Computed values

Task: estimate the DD-PBE0 on HSE06 geometries result for a vacancy of Zn in wurtzite ZnO [P63mc] (charge 0, spin 1, about Cs symmetry, nucleus: Zn with 4 O at 1.93 to 2.01 Å, 2.01 Å from the atom with the most spin, mean of 2 alike).
Answer: ⁶⁷Zn quadrupolar coupling constant CQ 16.9 MHz and Voronoi spin population of the atom 0.008 electrons

Task: estimate the PBEsol on HSE06 geometries result for a complex of a substitutional W impurity at the In site and a Ga monovacancy in indium gallium zinc oxide [P2/m, monoclinic] (Ga and Zn ordered in rows, charge +1, spin 1/2, on the In site with 6 O at a mean 2.19 Å, about C1 symmetry, nucleus: Zn with 4 O at 1.94 to 2.00 Å, 1.97 Å from the atom with the most spin) (remark: not fully relaxed).
Answer: ⁶⁷Zn quadrupolar coupling constant CQ -7.60 MHz and Voronoi spin population of the atom 0.025 electrons